{"compound": "OsSbTe", "space_group": "P2₁/c", "system": "p-type conduction", "method": "r2SCAN + spin-orbit coupling", "remark": "The undoped crystal's own electrons and holes change the coefficient by 10 μV/K or more up to 10¹⁹ per cm³ at 900 K, and the second set's often at heavier doping and lower temperature too. Those values hang on the gap, and on giving electrons and holes the same relaxation time. r2SCAN usually makes a gap too narrow. HSE06 gives these bands a gap of 1.34 eV", "Seebeck coefficient at 900 K (doping 1e+18 per cm³) [μV/K]": 259, "Seebeck coefficient at 900 K (doping 1e+19 per cm³) [μV/K]": 540, "Seebeck coefficient at 900 K (doping 1e+20 per cm³) [μV/K]": 368, "Seebeck coefficient at 900 K (doping 1e+21 per cm³) [μV/K]": 174}
{"compound": "Rb2Tl2PdO6", "space_group": "C2/m", "system": "at 300 K", "method": "r2SCAN", "lattice thermal conductivity [W/(m K)]": 2.8, "isotopically pure lattice thermal conductivity [W/(m K)]": 2.8, "lattice thermal conductivity in 100 nm grains [W/(m K)]": 2.0, "lattice thermal diffusivity [mm²/s]": 1.4, "isochoric heat capacity [MJ/(m³ K)]": 2.07, "heat capacity weighted anharmonic linewidth percent of frequency": 2.3}